CaAuScSe3 (P2_1/m, monoclinic) | r2SCAN | reflectance (450 nm) 36 % | reflectance (550 nm) 33 % | reflectance (633 nm) 32 % | reflectance (650 nm) 32 %
HfNb2In (Imm2, orthorhombic) | r2SCAN | states at the Fermi level per eV per atom of its element (Hf 5d) 1.14 | states at the Fermi level per eV per atom of its element (Nb 4d) 1.10 | states at the Fermi level per eV per atom of its element (In 5s) 0.041 | states at the Fermi level per eV per atom of its element (In 5p) 0.34